Within HISS, Si dangling bond back-bonded to three Si atoms, plus added CH₃, near the HfO₂/Si(001) interface (0.6 Å below the upper HfO₂/Si(001) interface (interface 1), in the Si) (remark: one site in one model; a nearby site is lower; a lower state of another sort isn't counted; the site was built around H, so may be tight; a lower structure may be missing; its depth differs with its charge; not checked against measurements) is found to have a binding energy (positive if bound) relative to a free CH3 radical (Fermi level at the VBM of Si) of 1.91 eV.